Task: estimate the transition-state theory on r²SCAN+rVV10 result for the etch step (*N)ZrF3 + HF(g) → *NH + ZrF4(g) (HF breaking the last Zr-N back bond; once the site has reacted with 2 HF; Zr in place of the reacting Si atom; the site also has a dative bond to *NH2) on NH2/NH-terminated β-Si3N4(0001) (6.0 NH2/nm², 6.0 NH/nm²) (simulation box with 1.50 nm² in-plane area) (remark: this method missed its lab check on barriers; the products lie above the transition state).
Answer: log10(r/s⁻¹) for barrier crossing per vacant site from the gas at 1 Torr and 250 °C 0.8 and log10(r/s⁻¹) for barrier crossing per vacant site from the gas at 1 Torr and 600 °C 1.4

Task: estimate the transition-state theory on HSE06-D3(BJ)//r²SCAN+rVV10 result for the etch step (*Si)2(*SiH)Si(OH) + HCl(g) → (*Si)2(*SiH)SiCl + H2O(g) (HCl replacing OH) on Si(100)-(2×1), with one OH and one H on each dimer, and every OH on the same side of the row (1.18 nm² cell) (remark: r2SCAN+rVV10 missed its lab check on barriers).
Answer: log10(rate/s⁻¹) per free site, from the gas at 1 Torr and 25 °C -1.2, log10(rate/s⁻¹) per free site, from the gas at 1 Torr and 250 °C 0.2, log10(rate/s⁻¹) per free site, from the gas at 1 Torr and 600 °C 1.0, log10 of the kinetic constant in s⁻¹ for the adsorbed molecule passing over the barrier at 25 °C 0.9, log10 of the kinetic constant in s⁻¹ for the adsorbed molecule passing over the barrier at 250 °C 5.8 and log10 of the kinetic constant in s⁻¹ for the adsorbed molecule passing over the barrier at 600 °C 8.4

Q: What does transition-state theory on r²SCAN+rVV10 give for the etch step (*O)Si(OH)3 + H2O(g) → *OH + Si(OH)4(g) (H2O breaking the last Si-O back bond; once the site has reacted with 2 H2O) on low-cristobalite SiO2(101) carrying 4.9 single silanol (≡Si–OH) sites per nm² (simulation box with 1.63 nm² in-plane area) (remark: this method missed its lab check on barriers; a higher saddle may lie on the way)?
A: The log10(r/s⁻¹) for barrier crossing per vacant site from the gas at 1 Torr and 250 °C is -6.7, the log10(r/s⁻¹) for barrier crossing per vacant site from the gas at 1 Torr and 600 °C is -3.2, the log base 10 of the per-second reaction rate constant of the adsorbed species at 25 °C is -14.2, the log base 10 of the per-second reaction rate constant of the adsorbed species at 250 °C is -2.6 and the log base 10 of the per-second reaction rate constant of the adsorbed species at 600 °C is 3.7.

Q: What does transition-state theory on r²SCAN+rVV10 give for the reaction SiH2Cl2(g) → SiHCl2* + H* (dissociative adsorption) at the two atoms of one dimer (bare Ge and bare Ge) on clean Ge/Si(001)-(2×1) surface with three Ge layers on top (slab model with a 2.36 nm² lateral cell) (remark: this method missed its lab check on barriers)?
A: The log10(rate/s⁻¹) per free site from the gas at 1 Torr, 400 °C is -0.3, the log10(rate/s⁻¹) per free site from the gas at 1 Torr, 600 °C is 0.1, the log10(rate/s⁻¹) per free site from the gas at 1 Torr, 800 °C is 0.4, the log10(rate/s⁻¹) per free site from the gas at 1 Torr, 1000 °C is 0.6, the log10[k(400 °C)/s⁻¹], starting from the adsorbed state is 7.9 and the log10[k(600 °C)/s⁻¹], starting from the adsorbed state is 8.8.